DFT results

compound  space group  case  theory  remark  result
CaPtGe$_2$  Cmcm, no. 63  -  r2SCAN  -  electric field gradient V$_{zz}$ at Pt -16.1 ×10²¹ V/m²; EFG asymmetry parameter η at the Pt site 0.62
monoclinic HfO$_2$  -  O$_{i}$–Nb$_{Hf}$ pair  HSE06  shallow levels aren't counted  highest stable charge state q$_{max}$ 3 e
1:2 ordered perovskite Ba$_3$MgNb$_2$O$_9$  -  Ti$_{Nb}$ center, in the growth that favours it most  r²SCAN with HSE06 band edges  -  defect formation energy of the 0 charge state for E$_F$ at the valence band edge 1.01 eV; defect formation energy of the -1 charge state for E$_F$ at the valence band edge 1.98 eV
CaCoAuP  P4/nmm  -  r2SCAN  -  electric field gradient V$_{zz}$ at P 0.25 ×10²¹ V/m²